SOGGA11 predicts that Co6Cu (space group C2/m) (remark: doubtful: it includes the strain energy of another functional's geometry) has a formation energy of 0.09 eV/atom.
HSE06 predicts that Ag4SnSb (space group P4mm) has a density of states within about 0.2 eV of the Fermi level of 0.296 states/eV per atom, a shear modulus (Hill average) of 10.80 GPa, a Young's modulus (Hill average) of 30.90 GPa, an elastic constant C11 of 97.84 GPa, an elastic constant C12 of 53.57 GPa and an elastic constant C13 of 59.38 GPa.
r2SCAN+rVV10 gives TaSi2C3 (space group P3m1) a formation energy of 0.50 eV/atom.
PBEsol predicts that hexagonal-diamond Ge (space group P63/mmc) has an elastic constant C44 of 38.31 GPa, a Poisson's ratio (Hill average) of 0.216, a Vickers hardness (empirical estimate) of 7.012 GPa, a longitudinal speed of sound in a polycrystal of 4.922 km/s, a transverse speed of sound in a polycrystal of 2.962 km/s and an elastic Debye temperature of 344.0 K. In the lab, Ge (Fd-3m) shows a Poisson's ratio of 0.279 and a longitudinal speed of sound of 5.18 km/s (293 K). In the lab, Ge (cubic, Fd-3m) shows a transverse speed of sound of 3.2 km/s. In the lab, Ge (diamond, Fd-3m) shows a Knoop hardness of 800 kgf/mm² (298 K) and a Debye temperature of 378 K.
r²SCAN predicts that ThCr2Ge2 (space group I4/mmm) (at 7.5 GPa) has a net magnetic moment of 0.00 μB/atom.
rev-vdW-DF2 predicts that CuNCO (space group P2_1/m) has a bulk modulus of 14 GPa.
HSE06@PBE gives an atomically thin sheet of Sn2SSe a computed band gap of 1.41 eV.
r²SCAN predicts that Cd3Mg2Te5 (space group R3m) ((0001)-plane biaxial strain: +2.4%, cell clamped out of plane) has a mean distance to the nearest neighbour of 2.852 Å, a shortest distance from Te to its first shell of neighbours of 2.825 Å and a longest distance from Te to its first shell of neighbours of 2.884 Å.